DFT results

* (110) surface of molybdenum with a 2×1 superstructure of oxygen in threefold hollows at half-monolayer coverage, surface Mo atom (bonded to H, 2 O and 10 Mo; 1.1 Å below the adsorbate-free surface's top heavy atom) beside reacted B2H6 (split into B2H5 (on Mo and O) and H (on Mo)), coverage 0.89 per nm²: r2SCAN ΔSCF on r2SCAN+rVV10 geometries (remark: its lab check passed, but had no case like this; other products may be lower) core-level Mo 3d5/2 binding energy (from the Fermi level, calibrated to one measured line) 228.31 eV, core-level Mo 3d5/2 binding-energy shift (relative to the substrate's own line) 0.42 eV, initial-state part of the Mo 3d5/2 shift (relative to the substrate's own line) 0.51 eV, final-state (screening) part of the Mo 3d5/2 shift (relative to the substrate's own line) -0.09 eV
* amorphous In-Ga-Zn oxide (In:Ga:Zn = 3:1:2), In atom (with a share of the trapped electrons; neighbours O at 2.11, 2.13 and 2.17 Å; nearest metal In at 2.80 Å; 3.19 Å from the defect) at an O vacancy holding one H (charge -1; as H on metal; the missing O was bonded to 1 In, 1 Ga and 2 Zn; nearest metals Zn at 1.9 Å, Ga at 1.9 Å, Zn at 2.4 Å, In at 3.2 Å and Ga at 3.4 Å): r²SCAN (remark: such values missed their lab check, which had only other elements; a learned potential made the glass; it may ionize in a larger cell; metals trap two of the electrons, and in HSE06 such forms are almost never as stable as charge +1) quadrupole coupling C_Q of ¹¹⁵In 351 MHz, field-gradient asymmetry η 0.18
* the reaction RhCp(CO)* → Rh(Cp)* + CO* on Rh(111): r2SCAN+rVV10//rev-vdW-DF2 (remark: this method puts whole depositions too far uphill; the slab's lower magnetic state isn't used) reaction energy (each species adsorbed separately) 0.11 eV
* cubic AsIn [F-43m, #216], As vacancy at the coherent (111) twin boundary, a rotation twin, charge +1: PBEsol on r2SCAN geometries (remark: not checked against measurements; the reference site may not be converged) segregation energy (on the site nearest the fault plane, negative if bound, from the side of the polar fault on which the guest's energy is lower) -0.043 eV
* Σ55 (756)[11-2] symmetric tilt grain boundary in bcc Nb: r²SCAN radius of the largest interstitial hole, to the nearest nucleus 2.14 Å
* a-InGaZnO4 model prepared by cooling at 3 K/ps, O atom (bonded to 3 In and 1 Zn; 3.40 Å from the defect) at interstitial H (charge -1; as a hydroxyl; nearest metals Ga at 2.4 Å, Zn at 2.5 Å, Zn at 2.9 Å, Zn at 2.9 Å and Ga at 3.1 Å): HSE06 on r2SCAN geometries (remark: such values missed their lab check; a learned potential made the glass; metals trap two of the electrons, and in HSE06 such forms are almost never as stable as charge +1) quadrupole coupling C_Q of ¹⁷O 2.84 MHz
* rhombohedral O6Pb2TiZr [R3m, #160], P_i center: G0W0@r2SCAN + r2SCAN relaxation energies (remark: a lower state may be missing; an unsure finite-size correction; the host's gap is unsure; not converged with the cell's size; not checked against measurements) transition level above valence band (+5/+3) 2.12 eV
* atomic Mo adsorbed on Mo/N-terminated β-Mo2N(001): RPBE//rev-vdW-DF2 (remark: the same calculation in rev-vdW-DF2 missed its lab check) formation energy (against Mo(s)) 2.14 eV
* NO-covered Al-terminated θ-CuAl2(001), 1.46 nm² cell: r2SCAN+rVV10//rev-vdW-DF2 (remark: not checked against measurements; the surface itself rearranges) mean adsorption energy per adsorbate (negative if bound) (5.5 per nm²) -4.09 eV, mean adsorption energy per adsorbate (negative if bound) (6.8 per nm²) -3.97 eV
* OH-covered amorphous SiO2 (4.1 nm⁻²), etch step (*O)2SiF(OH) + HF(g) + H2O(g) → (*O)2SiF2 + H2O(g) + H2O(g) (HF replacing OH, with H2O as the proton's relay), at a site where one Si atom starts bonded to F at 1.59, O at 1.59, O at 1.61, O at 1.63 Å, 1.45 nm² cell: r2SCAN+rVV10 (remark: this method missed its lab check on barriers; one patch of a glass that a learned potential made; one site of one small amorphous model; the products lie above the transition state; the reference surface relaxed to a lower form; the saddle covers only part of the step; the surface is metastable, as it has a lower form) activation barrier (from the adsorbed state) 0.59 eV, transition-state energy (relative to the separated reactants) -0.83 eV, overall barrier (largest rise from any state to a later one, desorption included) 1.19 eV
* Cu(111) (clean surface), reaction iPrOH → C3H7O* + H* (by C-H scission; iPrOH = isopropanol), 0.88 nm² cell, gas at 10 Pa: transition-state theory on optB88-vdW//r2SCAN+rVV10 (remark: r2SCAN+rVV10 missed its lab check on sticking probabilities; a structure isn't fully relaxed; assumes that the H is carried off; with estimated vibrations) log10 of the net rate per site in s⁻¹, ignoring competing reactions (150 °C) -7.6, log10 of the net rate per site in s⁻¹, ignoring competing reactions (250 °C) -6.0, log10 of the net rate per site in s⁻¹, ignoring competing reactions (350 °C) -4.9, log10 of the net rate per site in s⁻¹, ignoring competing reactions (450 °C) -4.1
* beryllium–molybdenum neutral-atom pair in isolation, lowest electronic state found, spin-unrestricted: scalar-relativistic r2SCAN expectation value of S² (0.35 Å apart) 2.01, expectation value of S² (0.4 Å apart) 2.01, expectation value of S² (0.45 Å apart) 2.01, expectation value of S² (0.5 Å apart) 2.01, expectation value of S² (0.6 Å apart) 2.02, expectation value of S² (0.7 Å apart) 2.02
* p(2×2) asymmetric-dimer reconstruction of clean Si(100), Si atom (bonded to 3 H and N) of intact adsorbed SiH3(NEt2), coverage 0.85 per nm²: HSE06 ΔSCF on r2SCAN+rVV10 geometries (remark: its lab check passed, but had no case like this; at best metastable, as a reacted form is lower) core-level Si 2p3/2 binding energy (from the vacuum level of the adsorbate-free surface, calibrated to one measured line) 106.28 eV, core-level Si 2p3/2 binding-energy shift (relative to the substrate's own line) 1.99 eV
* 4H-CSi [P63mc, #186], Li_Si center, on the 2a site with 4 C neighbours at a mean 1.88 Å: r²SCAN Bader charge of the Li atom (defect charge 0) 0.86 e, Bader charge of the Li atom (defect charge -1) 0.85 e, Bader charge of the Li atom (defect charge -2) 0.85 e, Bader charge of the Li atom (defect charge -3) 0.84 e
* cubic AlAs, Hf_Al center, charge +1, no free-carrier scattering, 1e20 defects/cm³: r2SCAN + T-matrix and Boltzmann transport (remark: this method missed its lab check on dopants that give free carriers; the defect's scattering is probably a little low) lattice thermal conductivity at 200 K 36.9 W/(m K), lattice thermal conductivity at 400 K 23.1 W/(m K), lattice thermal conductivity at 600 K 17.3 W/(m K)
* bare Ru(0001), surface Ru atom (bonded to 9 Ru, and to C of the adsorbate; level with the adsorbate-free surface's top heavy atom; one of 3 alike) beside the adsorbed product of the step Ru(dmbd)(CO)3 → Ru(dmbd)(CO)2* + CO* (dmbd = 2,3-dimethylbutadiene), coverage 0.99 per nm²: r2SCAN on r2SCAN+rVV10 geometries (remark: the product may have lower forms) Bader charge of Ru (ground state) 0.08 e, Bader charge of Ru (with the core hole, counting its charge) -0.21 e, range of the initial-state Ru 3d5/2 shifts over the like atoms (highest less lowest) 0.07 eV
* CoSi2 [Fm-3m], In on Si's site: RPBE + defect scattering theory (remark: not checked against measurements) residual resistivity in the dilute limit 3.25 μΩ cm per at.%
* Cl⁺ fragment ion production via e⁻ + TaFCl4 → TaFCl3 + Cl⁺ + 2e⁻ in the gas phase: ωB97M-V//ωB97X-D3(BJ) (remark: not checked against measurements) thermochemical threshold energy at 0 K 16.73 eV
* amorphous In-Ga-Zn oxide (In:Ga:Zn = 1:2:1), In atom (neighbours O at 2.16, 2.20, 2.21, 2.24, 2.32 and 2.34 Å; nearest metal Ga at 3.06 Å; 2.68 Å from the defect) at an O vacancy holding one H (charge 0; as H on metal; the missing O was bonded to 1 In and 2 Ga; nearest metals In at 1.7 Å, Ga at 1.8 Å, In at 2.7 Å, Ga at 2.8 Å and Ga at 3.3 Å): LAK on r2SCAN geometries (remark: not checked against measurements; a learned potential made the glass; it may ionize in a larger cell; the isotropic part lacks core polarization; this form is never the stable one in HSE06) isotropic ¹¹⁵In hyperfine coupling 125 MHz, principal ¹¹⁵In hyperfine value (smallest in size) 124 MHz, principal ¹¹⁵In hyperfine value (middle in size) 125 MHz, principal ¹¹⁵In hyperfine value (largest in size) 126 MHz
* CH2NH2* dissociation to CHNH2* + H* on the TiN(100) surface exposing both N and Ti: rev-vdW-DF2 C-H distance in the transition state (breaking bond) 1.98 Å, magnitude of the transition state's imaginary frequency (rigid slab) 486 cm-1, net Bader charge on the adsorbate in the transition state -0.52 e, zero-point correction to the forward barrier -0.17 eV
* Al substituting for In, with extra H, close to the interface of amorphous Al2O3 with bixbyite-type In2O3(001), 3.7 Å into the bixbyite In2O3 from interface 1: r²SCAN (remark: one site in one model; not checked against measurements) passivation reaction energy (negative if exothermic) exchanging atoms with H2 molecules (Fermi level at mid-gap of bixbyite In2O3) -1.28 eV
* gas-phase reaction B(SiH3)3 → B(SiH3)2 + SiH3: PBE0-D3(BJ) (remark: not checked against measurements) bond dissociation enthalpy at 298 K 332.9 kJ/mol, reaction entropy at 298 K and 1 bar 154 J/(mol K)
* lutetium vacancy on the (100) surface of AuCu3-type Al3Lu with mixed Al/Lu termination, ideal cut, lowest-energy termination: RPBE (remark: the same calculation in r2SCAN missed its lab check on pure metals' adatoms) migration barrier 2.16 eV, activation energy of diffusion, formation plus migration (stoichiometric crystal at 300 °C) 2.66 eV
* amorphous HfO2 with 6.7 OH per nm², pentakis(dimethylamido)tantalum adsorbed, 1.19 nm² cell, gas at 10 Pa: transition-state theory on optB88-vdW//r2SCAN+rVV10 (remark: not checked against measurements; a lower, reacted state exists; one patch of a glass that a learned potential made) log10 of the equilibrium fractional coverage by the intact molecule, ignoring reactions (250 °C) -3.2
* methyl-terminated OSG (SiCOH) with Me/Si ≈ 0.67 (Si27C18O45H54 cell), reaction Si-O + H2 → Si-H + H-O of one molecule with one Si-O bond, at one 1.64 Å bond picked for a low transition state, with the attacked Si bonded to 3 O and 1 C, and the leaving O to 2 Si at an angle of 127° to the bond: rev-vdW-DF2 on r2SCAN+rVV10 geometries (remark: the same calculation in r2SCAN+rVV10 missed its lab check on reaction energies; the glass is a bond-switching model) reaction energy (from the free gas and the empty glass, negative if favourable) 1.02 eV
* reaction [TiF5(OH)]²⁻ + HF ⇌ [TiF6]²⁻ + H2O in aqueous solution: ωB97M-V/SMD//B3LYP-D4 with no outer waters (remark: not checked against measurements, and ωB97M-V/SMD's mean absolute error on binding constants is 8.1 log units) log10 of the equilibrium constant at 25 °C 11.0, standard Gibbs energy of reaction at 25 °C -62.8 kJ/mol
* three-Ga-backed As dangling-bond trap near the HfO2-on-GaAs(110) interface, 1.2 Å into the GaAs from interface 2, the lower (110) face of GaAs against HfO2, total charge +1, reaction: among the atoms of As-H + H on an anion, a step that breaks As-H and O-H and forms As-H and As-H: HSE (remark: one path at one site in one model; a more direct path may be much lower; not checked against measurements) forward barrier 1.59 eV
* F_O defect in a-In-Ga-O (In/Ga = 1/2), at an O site originally bonded to Ga at 1.81 Å, Ga at 1.86 Å, In at 2.06 Å, Fermi level at the conduction band minimum, against ½F2 and ½O2: HSE (remark: a learned potential made the glass; not checked against measurements; one site in one model) formation energy (charge +1) -0.18 eV
* β-Ga2O3, H_i–C_O pair, charge +3, on the O site with 3 Ga at 1.84 to 1.94 Å, atom: Ga with 3 O at 1.83 to 1.89 Å and 1 C at 2.00 Å, 2.0 Å from the defect: HSE06 ΔSCF on r2SCAN geometries (remark: such values missed their lab check, which had only other elements) core-level Ga 2p binding-energy shift (relative to the same site in the perfect crystal) 0.72 eV, core-level Ga 2p binding-energy shift (relative to the mean over Ga's sites in the perfect crystal) 0.76 eV
* gas-phase reaction TeH(NEtMe) → Te + HNEtMe: transition-state theory on ωB97M(2)//PBE0-D3(BJ) (remark: not checked against measurements; the products need a change of spin) log10 of the high-pressure rate constant in s⁻¹ (200 °C) -2.1, log10 of the high-pressure rate constant in s⁻¹ (300 °C) 0.5, log10 of the high-pressure rate constant in s⁻¹ (400 °C) 2.4
* free-standing (100) slab of monoclinic (P21/c) Hf0.5Zr0.5O2 with 8 cation layers, Hf and Zr in alternate planes, bare: one-shot HSE06 on r2SCAN+rVV10 orbitals and geometries (remark: this method missed its lab check; the k-mesh can miss a band edge) ionisation energy (from the bulk band edge, mean of both faces) 8.55 eV
* hexagonal AlN [P63mc, #186], wurtzite structure, under a constant hydrostatic tension of 2 GPa, in shear on (0001) along [1-100], other stresses relaxed, stress and strain counted from the hydrostatic state: GGA-PBEsol (remark: not checked against measurements) ideal shear strength (first peak of the true stress) 19.2 GPa, engineering shear strain at the peak stress 28 %